First-principles data

HSE06 on r2SCAN geometries run on InAs (space group F-43m) doped with 6.6×10²⁰ cm⁻³ Be occupying 3.7% of the In sublattice, periodic array of neutral dopants, at the undoped r2SCAN+rVV10 lattice, no spin-orbit coupling (remark: not checked against measurements) finished: E_VBM − E_F (pristine host, rigid bands, equal hole concentration) = 0.212 eV, density of states at the Fermi energy for a rigid-band model of the pristine host with equal hole density = 4.8e+21 per eV per cm³
HSE06 on r2SCAN geometries run on amorphous In-Ga oxide (In:Ga = 1:5), O atom (neighbours Ga at 1.87 Å (which has 3 O), Ga at 1.92 Å (4 O), In at 2.19 Å (5 O); 2.37 Å from the defect) at an O vacancy (charge +1; the missing O was bonded to 1 In and 3 Ga; nearest metals Ga at 1.9 Å, Ga at 2.2 Å, Ga at 2.3 Å, In at 2.5 Å and Ga at 3.4 Å) (remark: a learned potential made the glass; this form is never the stable one in HSE06) finished: local s spin magnetization inside the PAW sphere = 0.009 electrons, p-orbital spin population in the atom's PAW sphere = 0.043 electrons
PBEsol run on clean 2×1-reconstructed Si(001) surface, band of the Si-P stretch of PH2 bonded to Si (mixed with the motion of the slab's own bonds; one mode per cell) at the reacting site after the step PH3(g) → PH2* + H* (at the two atoms of one dimer (bare Si and bare Ge)), 2.4 nm² cell (remark: not checked against measurements; the product may have lower forms; rough, from few k-points) finished: sum of the two in-plane components of the infrared intensity per cell = 17 km/mol
r2SCAN+rVV10 run on ZrCl4 on p(2×2)-O/Ir(111), 0.25 ML O in fcc hollows, coverage 0.98 per nm², intact finished: deformation energy of the surface = 0.31 eV, distortion energy of the adsorbate, E_dist,ads = 1.50 eV, interaction energy of adsorbate and substrate frozen in their adsorbed geometries = -4.36 eV, non-local dispersion part of the adsorption energy = -0.80 eV, change in zero-point energy upon adsorption = 0.02 eV, top harmonic vibrational wavenumber of the adsorbate = 392 cm-1
RPBE on r2SCAN+rVV10 geometries run on wurtzite Al0.67Sc0.33N(0001) capacitor with short-circuited Mo(110) electrodes, 8 cation planes thick, ordered alloy with zigzag chains of the rarer cation, bcc Mo strained to fit the film, abrupt single-domain model, with 1 N added for each outermost cation at its top interface, at the top electrode (remark: the same calculation in r2SCAN+rVV10 missed its lab check; an electrode reconstructed; includes any change in the interface's bonding) finished: Φ_n(P away from electrode) − Φ_n(P toward electrode) = 0.07 eV
PBEsol run on MgO (rock salt), (001) film at +2% biaxial strain, space group I4/mmm (remark: not checked against measurements) finished: lowest zone-centre optical mode frequency (16-atom cell, LO–TO splitting neglected) = 242 cm-1, Gamma-point frequency of the top optical branch (16-atom cell, nonanalytic term omitted) = 552 cm-1
PBE0-D3(BJ)//ωB97X-D3(BJ) run on gas-phase dissociation Hdmpd → CH3C(CH)CH3 + CH3CCH2, parent molecule: 2,4-dimethyl-1,3-pentadiene (remark: not checked against measurements) finished: BDE(0 K) = 4.60 eV
r2SCAN run on amorphous In-Ga mixed oxide with a molar In-to-Ga ratio of 2:1, O atom (bonded to 1 In and 2 Ga; 2.46 Å from the defect) at interstitial H (charge -1; as H on metal; nearest metals Ga at 1.8 Å, In at 1.8 Å, In at 2.9 Å, Ga at 3.0 Å and Ga at 3.3 Å) (remark: such values missed their lab check; a learned potential made the glass; usually not the lowest form at this charge) finished: C_Q (e²qQ/h) of ¹⁷O = 2.50 MHz, EFG tensor asymmetry = 0.58
transition-state theory on rev-vdW-DF2//r2SCAN+rVV10 run on amorphous WO3 with 4.1 OH per nm² (a model of tungsten's native oxide), reaction C2H5O* → C2H4 + O* + H* at a full inhibitor layer of ethanol (bound by EtOH + OH* → C2H5O* + H2O; 3.4 per nm²), 1.46 nm² cell (remark: r2SCAN+rVV10 missed its lab check on layers' densities and losses; a lower path may exist; may be too low, as electrons probably enter the slab's coarsely sampled conduction band; one patch of a glass that a learned potential made; with estimated vibrations) finished: log10 of the first-order rate constant of the forward reaction in s⁻¹ at 250 °C = -1.4
r2SCAN+rVV10 run on Sc-doped wurtzite GaN with Sc on 16.7% of cation sites, (0001) film at 0% biaxial strain, one quasi-random Ga40Sc8N48 cell finished: mean Bader net atomic charge on gallium = 1.65 e, mean Bader net atomic charge on scandium = 1.90 e, mean Bader net atomic charge on nitrogen = -1.69 e
HSE06 on r2SCAN geometries run on non-crystalline In–Ga–Zn oxide with [In]:[Ga]:[Zn] = 2:2:1, Zn atom (bonded to 4 O; 2.30 Å from the defect) at interstitial H (charge -1; as a hydroxyl; nearest metals Zn at 2.3 Å, Ga at 2.4 Å, Ga at 2.4 Å, In at 2.8 Å and In at 2.9 Å) (remark: such values missed their lab check; a learned potential made the glass; it may ionize in a larger cell; metals trap two of the electrons, and in HSE06 such forms are almost never as stable as charge +1) finished: C_Q (e²qQ/h) of ⁶⁷Zn = -24.5 MHz
harmonic transition-state theory on rev-vdW-DF2 run on conversion of surface-bound Si2H6 to surface-bound SiH3SiH2 and one H adatom on Ru(0001) with acac preadsorbed at an areal density of 1.9 nm⁻², 1.59 nm² cell, acac: acetylacetonate (remark: this method missed its lab check on clean surfaces' barriers; an adsorbate has partly split; an adsorbed state may be short-lived) finished: log10(k_rev/s⁻¹) at 300 °C, per site at unit coverages = 12.1